| formula | space group | case | theory | remark | result |
|---|---|---|---|---|---|
| gaseous GaH2(OMe)⁻ | - | doublet, anion of: dihydrido(methoxo)gallium | ωB97X-D3(BJ) | - | Hirshfeld charge of the gallium atom -0.09 e; Hirshfeld charge on each terminal H atom bonded to the central Ga -0.21 e; Hirshfeld (stockholder) charge of coordinated methoxide -0.48 e; spin population (Hirshfeld) of the gallium atom 0.78; minimum Hirshfeld N_α − N_β for one terminal H on the central Ga 0.06; maximum Hirshfeld spin population on a single terminal H atom bonded to the central Ga 0.07 |
| tetragonal titanium trialuminide | I4/mmm | one O atom captured by the Al monovacancy, the lowest of the inequivalent Al sites, O next to 2 Al and 2 Ti, including the vacancy's formation, O taken from O2 gas, removed Al referred to the pure element | PBEsol on rescaled r²SCAN geometries | not checked against measurements | E_sol (no ZPE) -1.07 eV; energy of dissolution (r2SCAN ZPVE included) -1.05 eV |
| monoclinic (P21/c) Hf0.5Zr0.5O2 with Y on 6.25% and Ce on 3.12% of cation sites and compensating vacancies on 1.56% of O sites | - | stress-free, one quasi-random Zr15Hf14Y2CeO63 cell | r²SCAN+rVV10 | not checked against measurements | relative energy with respect to the ferroelectric Pca2_1 phase -19.5 meV per formula unit |
| an O vacancy near the interface of GeO2 on Ge(001) | - | 1.9 Å into the amorphous GeO2 from interface 1, total charge 0, reaction: Ge-Ge + H2 → Ge-H + H-Ge | r²SCAN + harmonic transition-state theory | one path at one site in one model; only H's modes are counted; no tunnelling; not checked against measurements | k_H/k_D for the forward reaction at 125 °C 2.5; k_H/k_D for the forward reaction at 400 °C 2.2; reverse H/D kinetic isotope effect at 125 °C 2.5; reverse H/D kinetic isotope effect at 400 °C 1.8 |
| the reaction CH3C(O)2CHC(CH3)O* → acac* + O* on Ni(111) | - | acac: acetylacetonate | harmonic transition-state theory on rev-vdW-DF2 | this method missed its lab check on barriers | log10 of the rate constant of the forward reaction in s⁻¹ at 200 °C 12.4; log10 of the rate constant of the forward reaction in s⁻¹ at 300 °C 12.5; log10 of the rate constant of the forward reaction in s⁻¹ at 400 °C 12.6; lg(k_rev/s⁻¹) at 300 °C, site-normalised, unit coverages 3.0 |
| cubic molybdenum | Im-3m | random distribution of interstitial carbon, 3.0 per 100 lattice sites | PBEsol | - | density of states at the Fermi level 0.63 states/(eV atom) |
| bare Cu(111) | - | reaction C6H4N3* + H2 → benzotriazole + H* at a full inhibitor layer of benzotriazole (bound by benzotriazole → C6H4N3* + ½ H2; 4.7 per nm²), 1.48 nm² cell, gas at 10 Pa | transition-state theory on rev-vdW-DF2//r²SCAN+rVV10 | r2SCAN+rVV10 missed its lab check on layers' densities and losses; other bonds change too | k_B T² d ln k_des/dT for the gaseous product at 250 °C 1.03 eV; 250 °C desorption rate constant of the gaseous product, as log10(k/s⁻¹) 8.3 |
| gas-phase dissociative electron attachment e⁻ + Ru(OMe)2 → Ru(OMe)⁻ + OCH3 | - | - | CCSD(T)//ωB97X-D3(BJ) | not checked against measurements; a ground state's spin is unsure | reaction threshold energy from thermochemistry at 0 K 2.44 eV |
| amorphous oxide with a metal composition of In:Ga:Zn = 2:1:2 | - | 28 Zn atoms, defect-free, quenched sample 2 | r²SCAN | not checked against measurements; a learned potential made the glass | SD over atoms of the Zn 1s chemical shift (initial state) 0.27 eV; initial-state min(E_B) − ⟨E_B⟩ for Zn 1s -0.61 eV; max. initial-state Zn 1s BE shift (vs. the mean of these Zn atoms) 0.43 eV |
| Cl at the Σ9 (221)[1-10] symmetric tilt grain boundary in fcc Rh | - | substituting for Rh 1.7 Å from the boundary plane, one solute atom per 0.87 nm² | r²SCAN | this method missed its lab check | ΔE_seg (bulk Rh substitutional reference, negative = exothermic segregation) -0.87 eV |
| 4H-silicon carbide | - | Be(C), on the quasi-cubic site of C, net spin 0 μB at charge +4 and 1 μB at charge +3 | r²SCAN | it has rearranged away from the named sites; an unsure charge correction; such barriers missed their lab check, and real ones can be far lower | non-radiative electron-capture barrier by Marcus theory, starting from charge state +4 1.68 eV; classical barrier to hole trapping by the defect in charge state +3, from configuration-coordinate curves 0.03 eV; nonradiative hole capture barrier in the Marcus approximation, charge state +3 before capture 0.02 eV |
| the reaction (EtCp)* → cyclo[C(CHCH3)CHCHCHCH]* + H* on Si-terminated IrSi(011) (axes b < a < c) | - | - | harmonic transition-state theory on r²SCAN+rVV10//rev-vdW-DF2 | the same calculation in rev-vdW-DF2 missed its lab check on barriers | log10 of the rate constant of the forward reaction in s⁻¹ at 200 °C 10.6; log10 of the rate constant of the forward reaction in s⁻¹ at 300 °C 10.9; log10 of the rate constant of the forward reaction in s⁻¹ at 400 °C 11.2; lg(k_rev/s⁻¹) at 300 °C, site-normalised, unit coverages 8.1 |
| bare W(110) versus amorphous Si3N4 with 4.3 NH2 and 4.3 NH per nm² | - | initial uptake of tetrakis(ethylmethylamido)hafnium after the inhibitor trimethoxy(propyl)silane (100 Pa; a layer with a one-molecule gap in each cell wherever it stays), precursor at 10 Pa | transition-state theory on optB88-vdW//r²SCAN+rVV10 (no better than guessing on published processes) | r2SCAN+rVV10 missed its lab check on sticking probabilities; first steps on ideal surfaces, not a film's selectivity; one patch of a glass that a learned potential made; the slab has a lower form; this approach missed its lab check on selectivity | log10 of the uptake rate ratio of W(110) to Si3N4 at 150 °C -0.1 |
| a-InGaZnO4 | - | Zn atom (neighbours O at 1.95, 1.96 and 2.01 Å; H at 1.64 Å; nearest metal Ga at 2.83 Å; 1.64 Å from the defect) at interstitial H (charge -1; as H on metal; nearest metals Zn at 1.7 Å, Ga at 1.7 Å, Ga at 3.1 Å, In at 3.4 Å and In at 3.4 Å) | LAK ΔSCF on r²SCAN geometries | not checked against measurements; a learned potential made the glass; usually not the lowest form at this charge; includes a lasting rearrangement of the glass; without the cell's charged background, about 0.2 eV higher per unit of positive charge | XPS chemical shift ΔE_b of the Zn 2p level relative to its mean in the defect-free film 0.13 eV |
| clean TiN(100) | - | SiH2I2 adsorbed on a full inhibitor layer of aniline (bound by aniline → C6H6N* + ½ H2; 4.5 per nm²), less one molecule per cell,, 1.78 nm² cell, gas at 10 Pa | transition-state theory on rev-vdW-DF2//r²SCAN+rVV10 | not checked against measurements; with estimated vibrations | log10 of the equilibrium site occupancy (fraction of sites) by the intact molecule at 400 °C, neglecting reactions -8.3 |
| amorphous GaZnO_x (Ga/Zn = 1/2) | - | Ga atom (bonded to 5 O; 3.46 Å from the defect) at interstitial H (charge -1; as a hydroxyl; nearest metals Ga at 2.3 Å, Zn at 2.4 Å, Ga at 2.7 Å, Ga at 2.8 Å and Zn at 2.9 Å) | LAK on r²SCAN geometries | such values missed their lab check; a learned potential made the glass; metals trap two of the electrons, and in HSE06 such forms are almost never as stable as charge +1 | ⁷¹Ga C_Q -9.8 MHz |
| splitting of the silicon–fluorine bond of SiH2(SiH3)–F (a cluster mimicking silicon etched with a halogen) by solvent water with assistance from HF | - | 3 further explicit waters, etchant at 1 mol/L, associative path | DLPNO-CCSD(T)/CBS//B3LYP-D4 plus ωB97M-V/SMD solvation | this method missed its lab check; no saddle was found, so a constrained structure stands in for it | relative Gibbs energy of TS1 (Si-O formation, 25 °C, separated reactants taken as zero) 39.1 kJ mol⁻¹ |
| wurtzite GaN | P63mc | P on N's site next to interstitial H, charge -1, Cs symmetry | RPBE at r²SCAN's lattice | - | length of the shortest H–Ga bond at the defect center 1.649 Å |
| Si dangling bond (back-bonded to two Ge and one O) near the HfO2/SiO2/Si0.75Ge0.25(001) interface with Si0.75Ge0.25 strained to Si | - | 0.4 Å into the Si0.75Ge0.25 from interface 4, the lower (001) face of Si0.75Ge0.25 against SiO2, total charge 0, reaction: Si• + H2O → Si-OH + H | HSE06 | one path at one site in one model; the molecule starts bonded to another atom; the released atom ends up bonded, not free; not checked against measurements | initial-state energy relative to the isolated neutral dangling bond and gas-phase H2O -1.16 eV |
| SiClI2_ads → SiClI_ads + I_ads on silicon-terminated tetragonal WSi2(112) | - | - | RPBE//rev-vdW-DF2 | not checked against measurements | energy of reaction with all species adsorbed separately -0.40 eV |
| the aqueous cleavage of the Si-N bond of Si(NH2)2F-NHSiH3 (a cluster model of silicon nitride) by HF | - | 1 further explicit water, etchant at 1 mol/L, an alternative to the lowest path found, associative path | DLPNO-CCSD(T)/CBS//B3LYP-D4 plus ωB97M-V/SMD solvation | this method missed its lab check; ωB97M-V's Si-N barriers are far below those from measured etch rates | Gibbs free energy of activation ΔG‡ at 25 °C for the greatest climb from the reactants or any previously reached minimum 101.2 kJ mol⁻¹ |
| gas-phase dissociative ionization e⁻ + TiCl4(OMe2) → TiCl3(OMe2)⁺ + Cl + 2 e⁻ | - | - | PBE0-D3(BJ)//ωB97X-D3(BJ) | not checked against measurements | reaction threshold energy from thermochemistry at 0 K 10.25 eV |
| a 6-atom Co cluster on Ir(111) | - | lowest heaped or upright form | r²SCAN+rVV10 | - | shortest intracluster Co–Co distance 2.22 Å; nearest-neighbor distance to a surface Ir atom 2.47 Å; Q_Bader of the cluster 1.47 e; net Hirshfeld spin moment of the cluster 12.9 Bohr magnetons; E_adh (vs. isolated cluster at its as-adsorbed geometry, positive if bound) 13.33 eV |
| Ta_4 on low-temperature (α) cristobalite SiO2(101), 4.9 F·nm⁻² | - | unreacted with the surface | HSE06+D3(BJ)//r²SCAN+rVV10 | the same calculation in r2SCAN+rVV10 missed its lab check; rests on an intact structure that is metastable against reacting with the surface | energy of the heaped or upright form less the flat-lying form -1.05 eV |